Computed values

the Σ5 (310) symmetric tilt grain boundary about the [001] axis in L12 Al3Sc, with Co substituting for Al (segregant areal density 1.89 nm^-2) was studied in r2SCAN, where its smallest distance between an cobalt atom and any aluminum atom equals 2.37 Å and its extra boundary-normal displacement of the grains compared with the clean boundary (positive = expansion) equals -0.15 Å.